First-principles data

oxygen-vacancy–hydrogen complex near the interface of an amorphous La<sub>2</sub>O<sub>3</sub> film on amorphous SiO<sub>2</sub>, 1.6 Å deep in a-SiO<sub>2</sub>, measured from interface 1
functional: hybrid DFT (HSE06)
remark: one site in one model; the passivant doesn't stay bonded at the defect; its depth differs with its charge
spin-only total magnetic moment of the supercell, charge state +1: 0.00 μB
shortest bond length of the H atom, to O, charge state +1: 0.967 Å
atomic charge of H in the intrinsic atomic orbital basis, charge state +1: 0.36 e

acid–base equilibrium [Bi(C<sub>2</sub>H<sub>8</sub>N<sub>2</sub>)(H<sub>2</sub>O)<sub>5</sub>]³⁺ ⇌ H⁺ + [Bi(C<sub>2</sub>H<sub>8</sub>N<sub>2</sub>)(OH)(H<sub>2</sub>O)<sub>4</sub>]²⁺ in aqueous medium, ligand, in any protonation state: ethylenediamine
functional: PBE0-D3(BJ)/SMD//B3LYP-D4 with 12 explicit outer waters
remark: the same calculation in ωB97M-V/SMD missed its lab check; the method's mean absolute error on like measurements is 2.2 log units
dissociation constant (pKa, 25 °C): -0.5

CoSi<sub>2</sub> in Fm-3m, random substitution of silicon by cobalt, 5.8 per 100 lattice sites, i.e. 9% of the Si sublattice, ferromagnetic initialization, static lattice, directionally averaged
functional: LDA + Kubo-Greenwood on PBEsol geometries
spin-resolved residual resistivity for spin aligned with the starting magnetization: 220 μΩ-cm
residual electrical resistivity of the down-spin subband alone (initial moments taken as spin up): 280 μΩ-cm

wurtzite GaN in P63mc, Mn on Ga's site next to Si on Ga's site, charge +1, Cs symmetry, local vibrational mode: the 2nd highest of 8
functional: DFT (r2SCAN)
remark: may lie within the host's longitudinal optical band
fraction of the mode's kinetic energy on an N atom 1.78 Å from the defect's Si (larger fraction of 2 such atoms): 0.32
kinetic energy distribution (KED) fraction for the Si atom in the defect: 0.25
kinetic energy distribution (KED) fraction for the more weakly contributing of 2 N atoms located 1.78 Å from the defect Si: 0.22
angle of the mode eigenvector to the crystallographic c axis at the defect's silicon atom: 88 deg

polar Pca2₁ HfO<sub>2</sub> containing In on 6.25% of cation sites together with compensating O-site vacancies on 1.56% of O sites, (001) layer under equibiaxial strain of -2%, one Hf<sub>30</sub>In<sub>2</sub>O<sub>63</sub> special quasi-random cell, domain-wall-free polarization reversal through the tetragonal phase
functional: r2SCAN+rVV10
mean displacement of the anion sublattice relative to the cation sublattice: 0.566 Å
mean effective charge of an anion over its switching displacement: -2.02 e

(0001) surface of α-Al<sub>2</sub>O<sub>3</sub>, hydroxylated with 15.3 bridging OH per nm², reaction O-H* + Mg(EtCp)2 → O-Mg(EtCp)* + EtCpH (first ligand exchange), 1.37 nm² surface cell
functional: r2SCAN+rVV10
remark: not checked against measurements
ΔE<sub>rxn</sub> (separated reactants → separated products): -1.31 eV
E(separated products) − E(separated reactants) at the best site found: -1.44 eV
reaction energy ΔE<sub>r</sub> before product desorption, referenced to the separated reactants: -1.97 eV
desorption energy of the gaseous byproduct: 0.66 eV

SrTiO<sub>3</sub> in the perovskite structure with 1 Nd and 1 Al substituting for Sr and Ti, respectively, per 8 f.u., one special quasirandom structure, stress-free geometry, space group P1, pseudocubic a ≤ b ≤ c, mechanically clamped single domain at 0 K
functional: DFT-PBEsol
remark: the same calculation in r2SCAN+rVV10 missed its lab check; the cell is polar, so this may be a frozen ferroelectric's response; omits the quantum motion that keeps real SrTiO3 non-polar
mean static dielectric constant ε<sub>0</sub>: 213
zero-frequency relative permittivity along a: 296
static relative permittivity along the b axis: 173
static k value in the c direction: 169

Cl at the coincidence interface of Cu(111) with O-terminated α-Al2O3(0001), substituting for Cu 2.7 Å from the interface plane, one solute atom per 0.72 nm², matched at 13:4 surface cells, rotated by 13.9°, Al2O3 strained by -4.2% and -4.2%
functional: DFT (r2SCAN)
remark: not checked against measurements; an idealized interface, with no sites tried inside the Al2O3; the host has moments that may be an artifact
segregation energy from substitutional solution in bulk copper (negative when the solute is bound): -0.27 eV

Ta in Im-3m, tantalum interstitial at a screw dislocation with Burgers vector b = 1/2⟨111⟩, slip vector 1/2⟨111⟩, line sense along ⟨111⟩, one defect per 8.5 Å of dislocation length
functional: RPBE on PBEsol geometries
remark: the same calculation in r2SCAN missed its lab check; may not be converged with the cell's size
dislocation binding energy E<sub>b</sub> (E<sub>b</sub> > 0 means attraction): 0.29 eV

GeO<sub>2</sub>/Ge(001) stack, O vacancy (charge 0; 1.5 Å into the amorphous GeO2 from the interface; nearest its centre are Ge at 1.4 Å, Ge at 1.5 Å and O at 2.4 Å) in a stack
functional: PBEsol on HSE06 geometries
remark: atoms' shifts narrowly missed their lab check; one small model of the interface
defect-induced initial-state O 1s CLS of a single atom at 4.1 Å from the centre of the defect: -0.01 eV
initial-state Ge 2p BE shift due to the defect for the atom with the lower of 2 distinct values 4.2 Å from its center: -0.10 eV
initial-state contribution to the defect-induced Ge 2p binding-energy shift ΔE<sub>B</sub> of an individual atom 4.2 Å from the defect center (algebraically higher of 2 distinct shifts at that distance): -0.04 eV
defect-induced initial-state Ge 2p CLS of a single atom at 4.3 Å from the centre of the defect: -0.05 eV

adsorbed CH<sub>3</sub>CHCHC → adsorbed CH<sub>2</sub>CHCHC + adsorbed H on θ-CuAl<sub>2</sub>(101) with Al/Cu termination
functional: harmonic transition-state theory on r2SCAN+rVV10//rev-vdW-DF2
remark: the same calculation in rev-vdW-DF2 missed its lab check on barriers; the surface itself rearranges
base-10 logarithm of the per-site reverse rate constant in s⁻¹ at 300 °C and unit coverages: 4.3

ordered Ga<sub>0.75</sub>Al<sub>0.25</sub>P in P-43m, chlorine interstitial, chemically ordered alloy
functional: hybrid DFT (HSE06)
shortest Cl–P bond length, q = +1: 2.09 Å
shortest Cl–Al bond length, q = -1: 2.24 Å

β-Ga<sub>2</sub>O<sub>3</sub>, oxygen self-interstitial complexed with germanium incorporated on the gallium sublattice, charge 0, spin 1/2, on the Ga site with 4 O at a mean 1.84 Å, about C1 symmetry, nucleus: Ge with 5 O at 1.79 to 1.88 Å, part of the defect, 1.88 Å from the atom with the most spin
functional: DD-PBE0 on HSE06 geometries
remark: this charge is never the stable one; the isotropic part lacks core polarization
⁷³Ge isotropic HF parameter a: 9.75 MHz
anisotropic ⁷³Ge hyperfine coupling constant b (A∥ = a + 2b): -0.34 MHz

gas-phase dissociation LaCp2Br → LaCp2 + Br
functional: PBE0-D3(BJ)//ωB97X-D3(BJ)
remark: not checked against measurements
BDE(0 K): 4.71 eV

a-InGaZnO<sub>4</sub> (cooling rate 3 K/ps), metal with a share of the trapped electrons at an O vacancy holding one H (charge -1; with two electrons trapped on metals)
functional: r2SCAN ΔSCF
remark: not checked against measurements; a learned potential made the glass; without the cell's charged background, about 0.2 eV higher per unit of positive charge; some sites may ionize in a larger cell; some sites include a lasting rearrangement of the glass; most sites are probably less stable than at charge +1
mean shift in Ga 2p core-electron binding energy (ΔCEBE) across 24 sites where the atom is gallium, measured from that element's average in the defect-free film: -0.51 eV
minimum Ga 2p core-level binding-energy shift over 24 Ga sites (relative to the Ga mean in the defect-free film): -0.95 eV
Ga 2p binding energy minus its mean over Ga atoms in the defect-free film, highest of 24 sites where the atom in question is Ga: -0.15 eV
mean shift in In 3d core-electron binding energy (ΔCEBE) across 23 sites where the atom is indium, measured from that element's average in the defect-free film: -0.32 eV
minimum In 3d core-level binding-energy shift over 23 In sites (relative to the In mean in the defect-free film): -0.60 eV
In 3d binding energy minus its mean over In atoms in the defect-free film, highest of 23 sites where the atom in question is In: 0.12 eV

amorphous In-Zn-O with In:Zn = 1:1, O atom (bonded to 2 In and 1 Zn; 3.61 Å from the defect) at an O vacancy holding one H (charge -1; as H on metal; the missing O was bonded to 1 In and 2 Zn; nearest metals Zn at 1.7 Å, In at 1.9 Å, Zn at 2.0 Å, Zn at 3.1 Å and Zn at 3.4 Å)
functional: DFT (r2SCAN)
remark: not checked against measurements; a learned potential made the glass; it may ionize in a larger cell; metals trap two of the electrons, and in HSE06 such forms are almost never as stable as charge +1; without the cell's charged background, about 0.2 eV higher per unit of positive charge; with the core hole its sign may differ
initial-state chemical shift of the O 1s binding energy from its mean in the defect-free film: -0.43 eV
initial-state O 1s core-level shift (CLS) from the same atom's binding energy in the pristine structure: -0.20 eV

ordered Hf<sub>0.5</sub>Zr<sub>0.5</sub>O<sub>2</sub> in Pc, carbon incorporated on the oxygen sublattice complexed with aluminum incorporated on the zirconium sublattice, polar orthorhombic phase, Hf and Zr in alternate (001) planes, charge +3, at a 3-fold site of O, C1 symmetry, local vibrational mode: the highest of 3
functional: DFT (r2SCAN)
remark: its lab check passed, but had no case like this
harmonic isotopic shift Δν relative to ¹²C on ¹³C labeling of the defect's C atom: -32.3 cm^-1
harmonic isotopic shift on replacing ¹⁶O with ¹⁸O at a site 1.29 Å from the defect's C: -19.7 cm^-1

fragmentation of surface-bound Si<sub>3</sub>H<sub>8</sub> into SiH<sub>3</sub>SiH<sub>2</sub> and SiH<sub>3</sub> adsorbates on Si-terminated Mo<sub>3</sub>Si(110) after preadsorption of 5.9 × 10¹⁴ I atoms/cm², 1.35 nm² surface supercell
functional: optB88-vdW//rev-vdW-DF2
remark: the same calculation in rev-vdW-DF2 missed its lab check on clean surfaces' barriers; the layer rearranges into a higher form than its reference, and a lower one may exist; no saddle, and the path may rise further
energy of the highest point on the proposed path relative to the gas-phase reactant: 1.24 eV

Si_Al-H complex near the a-Al<sub>2</sub>O<sub>3</sub>/a-InGaZnO<sub>4</sub> interface, 0.9 Å deep in a-Al<sub>2</sub>O<sub>3</sub>, measured from interface 1
functional: hybrid DFT (HSE06)
remark: one site in one model; one charge is only metastable; the passivant doesn't stay bonded at the defect; this method missed its lab check
Fermi level above the amorphous InGaZnO<sub>4</sub> VBM at which charge states +2 and +1 have equal formation energy: 5.88 eV
Fermi level above the amorphous InGaZnO<sub>4</sub> VBM at which charge states +2 and 0 have equal formation energy: 3.68 eV

α-cristobalite SiO<sub>2</sub> (101) with silanol number α<sub>OH</sub> = 4.9 nm⁻² (single silanols), C atom (in C6H21HfN3O4Ta; bonded to 3 H and N; one of 6 alike) of the adsorbed product of the step Ta-O-H* + Hf(NMe2)4 → Ta-O-Hf(NMe2)3* + HNMe2 (earlier: TaCl5 binds at O-H and loses Cl as HCl, then H2O replaces the grafted group's Cl with OH, releasing HCl (four times)), adsorbate coverage of 0.61 per nm²
functional: r2SCAN ΔSCF on r2SCAN+rVV10 geometries
remark: not checked against measurements; the product may have lower forms
C 1s core-level shift (CLS) vs. C bonded to 3 H and N in gas-phase TDMAH, averaged over 8 such atoms: -0.31 eV
initial state contribution to the C 1s XPS shift relative to C bonded to 3 H and N in Hf(NMe2)4 vapour, mean of 8 such atoms: 0.58 eV
relaxation part of the C 1s core-level binding-energy shift relative to C with 3 H and N neighbors in isolated gas-phase tetrakis(dimethylamino)hafnium, averaged over 8 such atoms: -0.89 eV

amorphous SiOₓ with x = 1.5 (modelled as Si44O66), reaction Si-O + HCl → Si-Cl + H-O of one molecule with one Si-O bond, at one 1.63 Å bond picked for a low product, with the attacked Si bonded to 4 O, and the leaving O to 2 Si at an angle of 153° to the bond
functional: r2SCAN+rVV10
remark: this method missed its lab check on reaction energies; the glass is a bond-switching model
ΔE<sub>r</sub> with respect to the isolated gas molecule and the empty glass host (exothermic if < 0): -0.25 eV

TiN(111)/o-Hf<sub>0.5</sub>Zr<sub>0.5</sub>O<sub>2</sub>/TiN(111) capacitor, added O atom (bonded to 6 Ti at 2.21 to 2.24 Å; 3.5 Å into the electrode from the electrode's outer plane that the polarization points towards) at O on N's site (3.5 Å into the electrode from the electrode's outer plane that the polarization points towards) in a stack
functional: DFT (r2SCAN)
remark: one small model of the interface; the stack's own moments are left out
ground-state Bader charge of O: -1.45 e

interstitial oxygen near the interface between amorphous Al<sub>2</sub>O<sub>3</sub> and the underlying amorphous In<sub>3</sub>GaZn<sub>2</sub>O<sub>8</sub>, 2.2 Å into the amorphous Al<sub>2</sub>O<sub>3</sub> layer from interface #1, charge-+2 geometry bonded to 1 Al + 1 In + 1 O, charge--2 geometry bonded to 2 Al + 1 In
functional: hybrid DFT (HSE06)
remark: one site in one model; this method missed its lab check
isotropic 17O hyperfine parameter at the most spin-polarized atom in charge state +1: -54.7 MHz

RuH<sub>2</sub>(PF<sub>3</sub>)(ads) on RuAl(110) with Al/Ru termination
functional: rev-vdW-DF2
remark: a ligand is bound by another atom than usual; some starts fell apart, so it may be short-lived
minimum bond length from adsorbed-species ruthenium to surface aluminum: 2.43 Å
shortest ruthenium-ruthenium bond from adsorbate to surface: 2.51 Å
minimum bond length from adsorbed-species phosphorus to surface ruthenium: 2.16 Å
minimum bond length from adsorbed-species hydrogen to surface ruthenium: 1.79 Å
r(Ru–F) within the adsorbate: 2.33 Å
longest intra-adsorbate F-P bond length: 1.69 Å